According to r2SCAN+rVV10, the reaction RuEt(CO)2* + H2 → RuH(CO)2* + C2H6 on amorphous Al2O3 with 7.2 OH per nm², carrying the product of O-H* + RuCpEt(CO)2 → O-RuEt(CO)2* + CpH (1.11 nm² cell) (remark: not checked against measurements; one patch of a glass that a learned potential made; the precursor's own reaction is doubtful; the slab has a lower form) has an adsorbed-product state energy with respect to the isolated reactants of -0.61 eV, a reaction energy between isolated reactants and isolated products of -0.52 eV and an energy cost of desorbing the volatile by-product of 0.10 eV.
According to transition-state theory on rev-vdW-DF2//r2SCAN+rVV10, the reaction C4H10O3P* → C4H10O2P* + O* at a full inhibitor layer of butylphosphonic acid (bound by BuPO3H2 → PC4H10O3* + ½ H2; 5.4 per nm²) on bare Co(0001) slab (1.47 nm² supercell) (remark: r2SCAN+rVV10 missed its lab check on layers' densities and losses; the products may lie far above their lowest places; with estimated vibrations) has a log10 of the back-reaction rate constant in s⁻¹ at 250 °C of 12.5.
According to transition-state theory on ωB97M-V//r2SCAN+rVV10, the reaction [C2H6N]* + Ru(tmm)(CO)3 → [C2H6N]Ru(tmm)(CO)2* + CO (Ru(tmm)(CO)3 = tricarbonyl(trimethylenemethane)ruthenium) at a full inhibitor layer of (dimethylamino)trimethylsilane (bound by SiMe3(NMe2) → SiC3H9* + C2H6N*; 0.8 per nm²) on bare amorphous HfO2 (1.19 nm² cell, gas at 10 Pa) (remark: not checked against measurements; an unconfirmed saddle; one patch of a glass that a learned potential made; with estimated vibrations) has a base-10 logarithm of the per-site net rate in s⁻¹ at 150 °C, assuming no competing reactions of -14.6, a base-10 logarithm of the per-site net rate in s⁻¹ at 250 °C, assuming no competing reactions of -11.9 and a base-10 logarithm of the per-site net rate in s⁻¹ at 350 °C, assuming no competing reactions of -10.1.
According to r2SCAN+rVV10, the reaction Mo(PhEt)(PhEt·H)* + H2 → MoH(PhEt)(PhEt·H)* + H* (with that H on an atom that held the fragment) on a-Ta₂O₅ (4.7 OH/nm²) bearing O-Mo(PhEt)(PhEt·H)* formed by O-H* + Mo(PhEt)2 → O-Mo(PhEt)(PhEt·H)* (1.27 nm² supercell) (remark: not checked against measurements; one patch of a glass that a learned potential made; the precursor's own reaction is doubtful; the reference surface isn't in its lowest form; the slab has a lower form; the surface rearranged as it relaxed) has an adsorbed-product state energy with respect to the isolated reactants of 1.01 eV.
According to transition-state theory on r2SCAN+rVV10, the reaction Hf(MeCp)2Me(OMe) → Hf(MeCp)2(OMe)* + Me* (Hf(MeCp)2Me(OMe) = methoxo(methyl)bis(methylcyclopentadienyl)hafnium) at a full inhibitor layer of aniline (bound by aniline → C6H6N* + ½ H2; 2.7 per nm²), less one molecule per cell, on bare W(110) (1.48 nm² cell, gas at 10 Pa) (remark: not checked against measurements; a lower path may exist; a product has no bond to the surface, and might desorb; an unconfirmed saddle; with estimated vibrations) has a log10 of the back-reaction rate constant in s⁻¹ at 250 °C of 5.6.
According to optB88-vdW//r2SCAN+rVV10, the reaction MoOCl4 → MoCl4* + O* on bare Ru(10-10) slab (0.92 nm² supercell) (remark: r2SCAN+rVV10 missed its lab check on barriers; a higher saddle may lie on the way; its electronic state is in doubt; r2SCAN+rVV10's magnetism here may be an artefact) has a transition-state energy relative to the separated reactants of -5.15 eV.
According to transition-state theory on r2SCAN+rVV10, the reaction AlCl3 → AlCl* + Cl* + Cl* on bare Mo(110) slab (surface cell area 1.12 nm², p = 10 Pa) (remark: this method missed its lab check on sticking probabilities; an upper limit; no saddle was found) has a lg of the reactive collision probability at the surface at 250 °C of 0.0.
At the optB88-vdW//r2SCAN+rVV10 level, the reaction Mo(C6H6)(C6H6·H)* + H2 → Mo(C6H6·H)(H2)* + C6H6 (with the co-reactant's H-H bond parted) on methylated amorphous SiO2 (a model of SiOCH), with 2.8 Si-CH3 and 1.4 OH per nm², carrying the product of O-H* + Mo(C6H6)2 → O-Mo(C6H6)(C6H6·H)* (1.45 nm² supercell) (remark: not checked against measurements; a lower path may exist; one patch of a glass that a learned potential made; the slab may have a lower form) shows an E_a from the adsorbed state of 0.78 eV and a transition-state energy relative to the separated reactants of 0.69 eV.
According to transition-state theory on r2SCAN+rVV10, the reaction Zr(NMe2)4 → Zr(NMe2)3* + NMe2* (Zr(NMe2)4 = tetrakis(dimethylamido)zirconium) at a full inhibitor layer of aniline (bound by aniline + OH* → C6H6N* + H2O; 2.3 per nm²), less one molecule per cell, on hydroxylated (-111) surface of monoclinic ZrO₂, with 4.5 bridging OH groups per nm² (surface cell area 1.33 nm², p = 10 Pa) (remark: not checked against measurements; other bonds change too; the product can fall back, so it assumes a further step that takes 1 s; with estimated vibrations) has a base-10 logarithm of the per-site net rate in s⁻¹ at 150 °C, assuming no competing reactions of 4.0, a base-10 logarithm of the per-site net rate in s⁻¹ at 250 °C, assuming no competing reactions of 2.4 and a base-10 logarithm of the per-site net rate in s⁻¹ at 350 °C, assuming no competing reactions of -1.4.
According to transition-state theory on r2SCAN+rVV10, MoO2Cl2 adsorbed on a full inhibitor layer of benzaldehyde (bound by benzaldehyde → benzaldehyde*; 2.2 per nm²) on pristine (100) surface of TiN (1.78 nm² supercell) (remark: not checked against measurements; its electronic state is in doubt; with estimated vibrations) has an activation energy for molecular desorption from the Arrhenius equation at 400 °C of 1.98 eV, a log10 of the prefactor of molecular desorption in s⁻¹ at 400 °C of 19.1, a base-10 logarithm of the rate constant for desorption of the intact molecule in s⁻¹ at 250 °C of 0.0, a base-10 logarithm of the rate constant for desorption of the intact molecule in s⁻¹ at 400 °C of 4.3 and a base-10 logarithm of the rate constant for desorption of the intact molecule in s⁻¹ at 550 °C of 7.0.
At the transition-state theory on optB88-vdW//r2SCAN+rVV10 level, RuO4 adsorbed on a full inhibitor layer of butyltrihydroxysilane (bound by Si(nBu)(OH)3 → SiC4H11O3* + ½ H2; 5.4 per nm²), less one molecule per cell, on bare Cu(111) (1.48 nm² cell) (remark: not checked against measurements; it binds more strongly between the inhibitors; the reference layer relaxed to a lower form; with estimated vibrations) shows an activation energy for molecular desorption from the Arrhenius equation at 250 °C of 0.88 eV, a base-10 logarithm of the rate constant for desorption of the intact molecule in s⁻¹ at 150 °C of 4.9, a base-10 logarithm of the rate constant for desorption of the intact molecule in s⁻¹ at 250 °C of 6.9 and a base-10 logarithm of the rate constant for desorption of the intact molecule in s⁻¹ at 350 °C of 8.3.
At the HSE06-D3(BJ)//r2SCAN+rVV10 level, the reaction Ru(cymene)(C6H7)* + H2 → Ru(C6H7)(H2)* + cymene (with the co-reactant's H-H bond parted) on Cu2O(100) with 5.6 bridging OH per nm² (a model of copper's native oxide), carrying the product of Ru(cymene)(chd) → C16H21Ru* + H* (by C-H scission, and then H2O leaves to the gas, taking the surface's OH with it) (1.43 nm² cell) (remark: not checked against measurements; a lower path may exist; from a constrained structure, not a true saddle; the precursor's own reaction is doubtful) shows a transition-state energy relative to the separated reactants of 1.50 eV.